DFT results

formula & case & theory & remark & min of the two reacting Ru-C distances at the TS [Å] & transition-state Ru-C distance of the reacting pairs, longer of the two [Å] \\
\hline
clean ruthenium (0001) surface & reaction Ru(chd)(CO)3 → Ru(chd)(CO)2* + CO* (Ru(chd)(CO)3 = tricarbonyl(1,3-cyclohexadiene)ruthenium) at a full inhibitor layer of acetylacetone (enol) (bound by Hacac → C5H7O2* + ½ H2; 2.5 per nm²), 1.57 nm² surface unit cell & r²SCAN+rVV10 & the inhibitors move aside, over an unknown barrier & 1.89 & 2.62 \\